Computed values

According to r2SCAN, MnPd2Zn (I4/mmm) has a mean Bader basin volume (Mn) of 10.9 Å³, a mean Bader basin volume (Pd) of 17.3 Å³ and a mean Bader basin volume (Zn) of 11.8 Å³.
At the r2SCAN level, B₃CoMoW₂ (Cmcm, #63) shows a mean Bader basin volume (W) of 12.8 Å³, a mean Bader basin volume (Mo) of 12.0 Å³, a mean Bader basin volume (Co) of 9.8 Å³ and a mean Bader basin volume (B) of 8.0 Å³.
At the r²SCAN+U+rVV10 level, Cl₆K₂MgMn (R3̄m, #166) shows a mean Bader basin volume (K) of 22.9 Å³, a mean Bader basin volume (Mg) of 5.3 Å³, a mean Bader basin volume (Mn) of 10.7 Å³ and a mean Bader basin volume (Cl) of 31.3 Å³.
At the r2SCAN level, Pd₁₂Pt₆Sn (R3̄, #148) shows a mean Bader basin volume (Pd) of 14.6 Å³, a mean Bader basin volume (Pt) of 16.6 Å³ and a mean Bader basin volume (Sn) of 14.6 Å³.
According to r2SCAN, BeSeO₃·H₂O (P2₁2₁2₁, #19) has a mean Bader basin volume (Be) of 1.4 Å³, a mean Bader basin volume (H) of 1.6 Å³, a mean Bader basin volume (Se) of 15.1 Å³ and a mean Bader basin volume (O) of 15.6 Å³.
At the r2SCAN level, Al₉Ru₂ (P2₁/c, #14) shows a mean Bader basin volume (Ru) of 39.2 Å³ and a mean Bader basin volume (Al) of 11.1 Å³.
According to r²SCAN+rVV10, STe₃Y₄ (R3̄m, #166) has a mean Bader basin volume (Y) of 16.9 Å³, a mean Bader basin volume (Te) of 39.7 Å³ and a mean Bader basin volume (S) of 28.2 Å³.
According to r2SCAN, LuO₃Y (Pnma, #62) has a mean Bader basin volume (Lu) of 11.5 Å³, a mean Bader basin volume (Y) of 13.0 Å³ and a mean Bader basin volume (O) of 14.3 Å³.
At the r2SCAN level, BaSrAl (I4mm) shows a mean Bader basin volume (Ba) of 40.1 Å³, a mean Bader basin volume (Sr) of 31.9 Å³ and a mean Bader basin volume (Al) of 54.8 Å³.
According to r2SCAN, Li₄O₆SbTl (C2, #5) has a mean Bader basin volume (Li) of 3.2 Å³, a mean Bader basin volume (Tl) of 15.0 Å³, a mean Bader basin volume (Sb) of 8.8 Å³ and a mean Bader basin volume (O) of 14.8 Å³.
According to r²SCAN+U, Cl₂CrFK (P4/mmm, #123) has a mean Bader basin volume (K) of 20.4 Å³, a mean Bader basin volume (Cr) of 10.9 Å³, a mean Bader basin volume (Cl) of 29.3 Å³ and a mean Bader basin volume (F) of 15.0 Å³.
At the r²SCAN+rVV10 level, C₁₃H₉BrN₄ (Cc, #9) shows a mean Bader basin volume (C) of 10.5 Å³, a mean Bader basin volume (H) of 6.7 Å³, a mean Bader basin volume (N) of 13.2 Å³ and a mean Bader basin volume (Br) of 35.9 Å³.
According to r2SCAN, Sc3Au2In2 (Cmmm) has a mean Bader basin volume (Sc) of 12.7 Å³, a mean Bader basin volume (Au) of 24.5 Å³ and a mean Bader basin volume (In) of 29.8 Å³.
According to r2SCAN, Cd₂F₉Rb₃Zn (P3̄m1, #164) has a mean Bader basin volume (Rb) of 24.1 Å³, a mean Bader basin volume (Cd) of 13.6 Å³, a mean Bader basin volume (Zn) of 8.5 Å³ and a mean Bader basin volume (F) of 14.6 Å³.
At the r2SCAN level, Pu2Rh3Al (R-3m) shows a mean Bader basin volume (Pu) of 19.2 Å³, a mean Bader basin volume (Rh) of 20.4 Å³ and a mean Bader basin volume (Al) of 6.8 Å³.
At the r2SCAN level, Ba₅Eu (Cmmm, #65) shows a mean Bader basin volume (Ba) of 59.8 Å³ and a mean Bader basin volume (Eu) of 79.0 Å³.
According to r2SCAN, LaN₆Pa₃ (P2₁/m, #11) has a mean Bader basin volume (La) of 19.6 Å³, a mean Bader basin volume (Pa) of 16.3 Å³ and a mean Bader basin volume (N) of 13.9 Å³.
At the r2SCAN level, Hf₅PtZn₄ (P4/mmm, #123) shows a mean Bader basin volume (Hf) of 15.9 Å³, a mean Bader basin volume (Pt) of 23.8 Å³ and a mean Bader basin volume (Zn) of 18.6 Å³.
According to r2SCAN, Al₄Ca₂Cu₃Zn (P4̄m2, #115) has a mean Bader basin volume (Ca) of 14.0 Å³, a mean Bader basin volume (Cu) of 25.6 Å³, a mean Bader basin volume (Zn) of 22.4 Å³ and a mean Bader basin volume (Al) of 13.4 Å³.
According to r2SCAN, niobium hemicarbide (Pnnm, #58) has a mean Bader basin volume (Nb) of 15.2 Å³ and a mean Bader basin volume (C) of 11.6 Å³.
According to r2SCAN, AlCa₂Si₃ (Imm2, #44) has a mean Bader basin volume (Ca) of 14.1 Å³, a mean Bader basin volume (Al) of 14.1 Å³ and a mean Bader basin volume (Si) of 27.9 Å³.
At the r2SCAN level, CaAg(SeO3)2 (C2/c) shows a mean Bader basin volume (Ag) of 18.1 Å³, a mean Bader basin volume (Ca) of 12.3 Å³, a mean Bader basin volume (Se) of 15.0 Å³ and a mean Bader basin volume (O) of 15.3 Å³.
According to r2SCAN, C₂GeV₃ (P6₃/mmc, #194) has a mean Bader basin volume (V) of 8.5 Å³, a mean Bader basin volume (Ge) of 18.3 Å³ and a mean Bader basin volume (C) of 10.7 Å³.
According to r2SCAN, Ba₂CuN₂Ni₂ (Cmce, #64) has a mean Bader basin volume (Ba) of 27.9 Å³, a mean Bader basin volume (Ni) of 18.9 Å³, a mean Bader basin volume (Cu) of 19.1 Å³ and a mean Bader basin volume (N) of 12.5 Å³.